AlB<sub>3</sub>P<sub>4</sub> (space group Imm2, #44) / MACE-MPA-0 (machine-learned potential) (remark: doubtful: it includes the strain energy of another functional's geometry) / enthalpy of formation: 0.19 eV/atom
CdGeAs4P2 (space group P-6m2) / PBE (remark: doubtful: it includes the strain energy of another functional's geometry) / enthalpy of formation: 0.17 eV/atom
AsTe (space group P63/mmc), started as wurtzite / PBE / enthalpy of formation: 0.27 eV/atom
SbVTe4 (space group P-6m2) / LDA (remark: doubtful: it includes the strain energy of another functional's geometry) / enthalpy of formation: -0.06 eV/atom